First-principles data

r2SCAN+rVV10 predicts that NH2 adsorbed on fluorinated wurtzite ZnO(10-10), with 11.9 F per nm² (coverage 0.75 per nm², intact) (remark: the gap nearly closes, so it's sensitive to the cell and method; the surface is metastable, as it has a lower form; a bond of the surface opens) has a d_min(N_ads-Zn_surf) of 1.98 Å and a largest change in N-H bond length on adsorption of -0.007 Å.

r2SCAN+rVV10 gives pyridine adsorbed on bare amorphous InGaZnO4 (coverage 0.86 per nm², intact) (remark: one small patch, and a learned potential made the glass) a d_min(N_ads-Zn_surf) of 2.02 Å and a largest change in C-N bond length on adsorption of 0.011 Å.